According to transition-state theory on r2SCAN+rVV10, the reaction SiH3CH3(g) → SiH3* + CH3* (dissociative adsorption; SiH3 goes to the Si rest atom and CH3 to the Si adatom) at an adatom and the nearest rest atom (bare Si and bare Si) on clean Si(111)-2×2 with adatoms (1.54 nm² cell) (remark: this method missed its lab check on barriers) has a base-10 logarithm of the forward reaction rate (s⁻¹ per vacant site) for the gaseous reactant at 1 Torr and 400 °C of -5.1, a base-10 logarithm of the forward reaction rate (s⁻¹ per vacant site) for the gaseous reactant at 1 Torr and 600 °C of -3.5, a base-10 logarithm of the forward reaction rate (s⁻¹ per vacant site) for the gaseous reactant at 1 Torr and 800 °C of -2.5, a base-10 logarithm of the forward reaction rate (s⁻¹ per vacant site) for the gaseous reactant at 1 Torr and 1000 °C of -1.8, a log10(k/s⁻¹) from the adsorbed state at 400 °C of 1.9 and a log10(k/s⁻¹) from the adsorbed state at 600 °C of 3.8.
At the transition-state theory on ωB97M-V//r2SCAN+rVV10 with a CCSD(T) cluster correction level, the reaction O-AlMe2* + NH3 → O-AlMe(NH2)* + CH4 (co-reactant's ligand exchange; following O-H* + AlMe3 → O-AlMe2* + CH4; the grafted Al is bonded to one O and one OH of the surface) on silanol-terminated SiO2(101) in the α-cristobalite structure, α_OH = 4.9 OH/nm² (single silanols only) (1.63 nm² simulation cell) (remark: r2SCAN+rVV10 missed its lab check on barriers) shows a log₁₀ of the rate of crossing the barrier from the gas, per free site, in s⁻¹, at p = 1 Torr and T = 300 °C of 1.4, a log₁₀ of the rate of crossing the barrier from the gas, per free site, in s⁻¹, at p = 1 Torr and T = 400 °C of 1.5, a log10(k/s⁻¹) from the adsorbed state at 100 °C of -1.9, a log10(k/s⁻¹) from the adsorbed state at 200 °C of 0.9, a log10(k/s⁻¹) from the adsorbed state at 300 °C of 2.7 and a log10(k/s⁻¹) from the adsorbed state at 400 °C of 4.0.
At the transition-state theory on rev-vdW-DF2//r2SCAN+rVV10 level, the reaction N-SiH3* + N → N-SiH2* + NH (hydrogen abstraction by a radical; following N-H* + SiH3(NiPr2) → N-SiH3* + HNiPr2; the grafted Si is bonded to one NH of the surface) on (0001) surface of β-Si3N4 covered with NH2 (6.0 nm⁻²) and NH (6.0 nm⁻²) (computational cell spanning 1.50 nm^2) (remark: not checked against measurements) shows a base-10 logarithm of the forward reaction rate (s⁻¹ per vacant site) for the gaseous reactant at 1 Torr and 100 °C of 4.8, a base-10 logarithm of the forward reaction rate (s⁻¹ per vacant site) for the gaseous reactant at 1 Torr and 200 °C of 4.8, a base-10 logarithm of the forward reaction rate (s⁻¹ per vacant site) for the gaseous reactant at 1 Torr and 300 °C of 4.9, a base-10 logarithm of the forward reaction rate (s⁻¹ per vacant site) for the gaseous reactant at 1 Torr and 400 °C of 4.9, a log10(k/s⁻¹) from the adsorbed state at 100 °C of 10.7 and a log10(k/s⁻¹) from the adsorbed state at 200 °C of 11.0.
At the transition-state theory on r2SCAN+rVV10 level, the reaction SiCl4(g) + H* → SiCl3* + HCl(g) (exchange with a surface group; the two bonds swap partners) at a surface Ge atom on H-covered Ge(111) (1.25 nm² simulation cell) (remark: not checked against measurements) shows a log₁₀ of the rate of crossing the barrier from the gas, per free site, in s⁻¹, at p = 1 Torr and T = 300 °C of -15.4, a log₁₀ of the rate of crossing the barrier from the gas, per free site, in s⁻¹, at p = 1 Torr and T = 400 °C of -12.7, a log₁₀ of the rate of crossing the barrier from the gas, per free site, in s⁻¹, at p = 1 Torr and T = 500 °C of -10.7, a log10(k/s⁻¹) from the adsorbed state at 300 °C of -6.3, a log10(k/s⁻¹) from the adsorbed state at 400 °C of -3.4 and a log10(k/s⁻¹) from the adsorbed state at 500 °C of -1.3.
According to transition-state theory on HSE06-D3(BJ)//r2SCAN+rVV10 with a CCSD(T) cluster correction, the reaction Si2H6(g) → Si2H5* + H* (dissociative adsorption) at two bonded surface atoms (bare Ge and bare Ge) on H/Si(110) surface, H-covered everywhere but the reaction site (1.25 nm² simulation cell) (remark: r2SCAN+rVV10 missed its lab check on barriers) has a log₁₀ of the rate of crossing the barrier from the gas, per free site, in s⁻¹, at p = 1 Torr and T = 400 °C of -0.6, a log₁₀ of the rate of crossing the barrier from the gas, per free site, in s⁻¹, at p = 1 Torr and T = 600 °C of 0.0, a log₁₀ of the rate of crossing the barrier from the gas, per free site, in s⁻¹, at p = 1 Torr and T = 800 °C of 0.4, a log₁₀ of the rate of crossing the barrier from the gas, per free site, in s⁻¹, at p = 1 Torr and T = 1000 °C of 0.7, a log10(k/s⁻¹) from the adsorbed state at 400 °C of 6.8 and a log10(k/s⁻¹) from the adsorbed state at 600 °C of 7.9.
According to transition-state theory on RPBE//r2SCAN+rVV10, the etch step *Al + *OH + HCl(g) → *Al-Cl + H2O(g) (HCl turning OH into H2O; once the site has reacted with 1 HCl) on clean (0001)-oriented α-Al2O3 slab (in-plane supercell area: 1.37 nm2) (remark: not checked against measurements; a barrierless path may exist; the barrier may be largely the molecule's release from another site; the products lie above the transition state) has a log10 of the rate per vacant site in s⁻¹ for barrier crossing from the gas phase, 1 Torr and 250 °C of 1.6, a log10 of the rate per vacant site in s⁻¹ for barrier crossing from the gas phase, 1 Torr and 600 °C of 1.9, a log10(k/s⁻¹) from the adsorbed state at 25 °C of 4.6, a log10(k/s⁻¹) from the adsorbed state at 250 °C of 8.0 and a log10(k/s⁻¹) from the adsorbed state at 600 °C of 9.7.
At the transition-state theory on RPBE//r2SCAN+rVV10 level, the reaction H(g) + F* → HF(g) (abstraction by a radical) at a surface Si atom on otherwise H-terminated 4H-SiC(0001) (neighbouring Si capped by H, 0.98 nm² simulation cell) (remark: r2SCAN+rVV10 missed its lab check on barriers; its electronic state is in doubt) shows a log₁₀ of the rate of crossing the barrier from the gas, per free site, in s⁻¹, at p = 1 Torr and T = 1100 °C of 1.0, a log₁₀ of the rate of crossing the barrier from the gas, per free site, in s⁻¹, at p = 1 Torr and T = 1350 °C of 1.7 and a log₁₀ of the rate of crossing the barrier from the gas, per free site, in s⁻¹, at p = 1 Torr and T = 1600 °C of 2.3.
According to transition-state theory on RPBE//r2SCAN+rVV10, the reaction Al(CH3)3(g) + H* → Al(CH3)2* + CH4(g) (exchange with a surface group; the molecule's C atom bonds to the surface group's H atom, and the rest of the molecule stays on the surface) at a surface P atom on H-covered, 2×2-reconstructed GaP(001) surface (1.18 nm² periodic cell with one H atom on every dimer) (remark: not checked against measurements) has a log₁₀ of the rate of crossing the barrier from the gas, per free site, in s⁻¹, at p = 1 Torr and T = 400 °C of -4.5, a log₁₀ of the rate of crossing the barrier from the gas, per free site, in s⁻¹, at p = 1 Torr and T = 550 °C of -3.6 and a log₁₀ of the rate of crossing the barrier from the gas, per free site, in s⁻¹, at p = 1 Torr and T = 700 °C of -3.0.
According to transition-state theory on RPBE//r2SCAN+rVV10, the reaction SiH2Cl2(g) → SiHCl2* + H* (dissociative adsorption) at the two atoms of one dimer (bare Si and bare Si) on clean 2×1-reconstructed Si(001) surface with one As atom at the nearest like surface site to which the reaction site is not bonded (2.36 nm² simulation cell) (remark: r2SCAN+rVV10 missed its lab check on barriers) has a log₁₀ of the rate of crossing the barrier from the gas, per free site, in s⁻¹, at p = 1 Torr and T = 400 °C of -2.3, a log₁₀ of the rate of crossing the barrier from the gas, per free site, in s⁻¹, at p = 1 Torr and T = 600 °C of -1.4, a log₁₀ of the rate of crossing the barrier from the gas, per free site, in s⁻¹, at p = 1 Torr and T = 800 °C of -0.8 and a log₁₀ of the rate of crossing the barrier from the gas, per free site, in s⁻¹, at p = 1 Torr and T = 1000 °C of -0.4.
At the transition-state theory on HSE06-D3(BJ)//r2SCAN+rVV10 level, the reaction GaCl3(g) → GaCl2* + Cl* (dissociative adsorption) at the two atoms of one dimer (bare As and bare As) on clean GaAs(001)-β2(2×4) (upper dimer, 2.55 nm² supercell) (remark: r2SCAN+rVV10 missed its lab check on barriers) shows a log₁₀ of the rate of crossing the barrier from the gas, per free site, in s⁻¹, at p = 1 Torr and T = 550 °C of -3.2, a log₁₀ of the rate of crossing the barrier from the gas, per free site, in s⁻¹, at p = 1 Torr and T = 700 °C of -2.2, a log10(k/s⁻¹) from the adsorbed state at 400 °C of -6.2, a log10(k/s⁻¹) from the adsorbed state at 550 °C of -2.5 and a log10(k/s⁻¹) from the adsorbed state at 700 °C of 0.0.
At the transition-state theory on RPBE//r2SCAN+rVV10 level, the reaction SiH4(g) → SiH3* + H* (dissociative adsorption; SiH3 goes to the Al atom and H to the N atom) at two top atoms that surface each other across a trough (bare Al and bare N) on bare AlN(10-10) (1.23 nm² simulation cell) (remark: r2SCAN+rVV10 missed its lab check on barriers) shows a log₁₀ of the rate of crossing the barrier from the gas, per free site, in s⁻¹, at p = 1 Torr and T = 1100 °C of 1.5, a log₁₀ of the rate of crossing the barrier from the gas, per free site, in s⁻¹, at p = 1 Torr and T = 1350 °C of 1.9 and a log₁₀ of the rate of crossing the barrier from the gas, per free site, in s⁻¹, at p = 1 Torr and T = 1600 °C of 2.2.
At the transition-state theory on rev-vdW-DF2//r2SCAN+rVV10 level, the ligand transfer F* + HCl → Cl* + HF, which hands Cl to a top Hf atom (originally bonded to 6 F) on amorphous-phase HfF4 (in-plane supercell area: 1.39 nm2) (remark: r2SCAN+rVV10 missed its lab check on barriers; one site of one small amorphous model; the products lie above the transition state) shows a log10 of the rate per vacant site in s⁻¹ for barrier crossing from the gas phase, 1 Torr and 150 °C of 3.2, a log10 of the rate per vacant site in s⁻¹ for barrier crossing from the gas phase, 1 Torr and 250 °C of 3.0, a log10 of the rate per vacant site in s⁻¹ for barrier crossing from the gas phase, 1 Torr and 350 °C of 2.9, a log10(k/s⁻¹) from the adsorbed state at 150 °C of 9.4, a log10(k/s⁻¹) from the adsorbed state at 250 °C of 10.0 and a log10(k/s⁻¹) from the adsorbed state at 350 °C of 10.5.
According to transition-state theory on ωB97M-V//r2SCAN+rVV10, the etch step *Ni + *OH + HBr(g) → *Ni-Br + H2O(g) (HBr turning OH into H2O; once the site has reacted with 1 HBr) on NiO(100) at zero adsorbate coverage (in-plane supercell area: 1.38 nm2) (remark: not checked against measurements; a barrierless path may exist; no Hubbard U) has a log10 of the rate per vacant site in s⁻¹ for barrier crossing from the gas phase, 1 Torr and 25 °C of -2.6, a log10 of the rate per vacant site in s⁻¹ for barrier crossing from the gas phase, 1 Torr and 250 °C of -0.3, a log10 of the rate per vacant site in s⁻¹ for barrier crossing from the gas phase, 1 Torr and 600 °C of 1.1, a log10(k/s⁻¹) from the adsorbed state at 25 °C of -1.8, a log10(k/s⁻¹) from the adsorbed state at 250 °C of 4.6 and a log10(k/s⁻¹) from the adsorbed state at 600 °C of 8.0.
At the transition-state theory on RPBE//r2SCAN+rVV10 level, the reaction SiH2Cl2(g) → SiHCl2* + H* (dissociative adsorption) at the two atoms of one dimer (bare Si and bare Si) on clean Si0.75Ge0.25(001)-2×1 (2.41 nm² cell) (remark: r2SCAN+rVV10 missed its lab check on barriers; one random arrangement of the alloy) shows a log₁₀ of the rate of crossing the barrier from the gas, per free site, in s⁻¹, at p = 1 Torr and T = 400 °C of -2.1, a log₁₀ of the rate of crossing the barrier from the gas, per free site, in s⁻¹, at p = 1 Torr and T = 600 °C of -1.3, a log₁₀ of the rate of crossing the barrier from the gas, per free site, in s⁻¹, at p = 1 Torr and T = 800 °C of -0.7 and a log₁₀ of the rate of crossing the barrier from the gas, per free site, in s⁻¹, at p = 1 Torr and T = 1000 °C of -0.3.
At the transition-state theory on rev-vdW-DF2//r2SCAN+rVV10 level, the reaction GeH4(g) → GeH3* + H* (dissociative adsorption) at the two atoms of one dimer (bare Si and bare Si) on clean Si(001)-2x1, one subsurface P just under the site (2.36 nm² simulation cell) (remark: r2SCAN+rVV10 missed its lab check on barriers) shows a log₁₀ of the rate of crossing the barrier from the gas, per free site, in s⁻¹, at p = 1 Torr and T = 400 °C of 2.2, a log₁₀ of the rate of crossing the barrier from the gas, per free site, in s⁻¹, at p = 1 Torr and T = 600 °C of 2.4, a log₁₀ of the rate of crossing the barrier from the gas, per free site, in s⁻¹, at p = 1 Torr and T = 800 °C of 2.6, a log₁₀ of the rate of crossing the barrier from the gas, per free site, in s⁻¹, at p = 1 Torr and T = 1000 °C of 2.7, a log10(k/s⁻¹) from the adsorbed state at 400 °C of 9.6 and a log10(k/s⁻¹) from the adsorbed state at 600 °C of 10.2.
According to transition-state theory on RPBE//r2SCAN+rVV10, the etch step *PH + HF(g) → F (on 2 In) + *PH-H (HF splitting its H-F bond) on InP(100)-(2×2), ending in P dimers with one H each (in-plane supercell area: 1.39 nm2) (remark: not checked against measurements) has a log10 of the rate per vacant site in s⁻¹ for barrier crossing from the gas phase, 1 Torr and 25 °C of -5.2, a log10 of the rate per vacant site in s⁻¹ for barrier crossing from the gas phase, 1 Torr and 250 °C of -1.8, a log10 of the rate per vacant site in s⁻¹ for barrier crossing from the gas phase, 1 Torr and 600 °C of 0.1 and a log10(k/s⁻¹) from the adsorbed state at 25 °C of 1.7.
At the transition-state theory on r2SCAN+rVV10 level, the etch step CF4(g) → CF3 (on 1 Cu) + F (on 2 Cu) (CF4 breaking its C-F bond) on Cu(100) at zero adsorbate coverage (in-plane supercell area: 1.01 nm2) (remark: not checked against measurements) shows a log10 of the rate per vacant site in s⁻¹ for barrier crossing from the gas phase, 1 Torr and 25 °C of -20.7, a log10 of the rate per vacant site in s⁻¹ for barrier crossing from the gas phase, 1 Torr and 250 °C of -10.0, a log10 of the rate per vacant site in s⁻¹ for barrier crossing from the gas phase, 1 Torr and 600 °C of -4.1, a log10(k/s⁻¹) from the adsorbed state at 25 °C of -13.9 and a log10(k/s⁻¹) from the adsorbed state at 250 °C of -2.2.